PBEsol on rescaled r2SCAN geometries predicts that (111) cleavage with Cu replacing Ir atoms at the fracture plane in iridium (Ir) [Fm-3m] (3.91 Cu atoms/nm² (1 per 4 primitive surface cells), charge-neutral supercell, cleaved between atomic layers 2.22 Å apart) (remark: the same calculation in r2SCAN missed its lab check) has a relaxed ΔW_sep per Cu atom (bulk-to-surface E_seg, negative if embrittling) of -0.24 eV and a relative change in relaxed W_sep vs. the pure crystal of -2.8 %.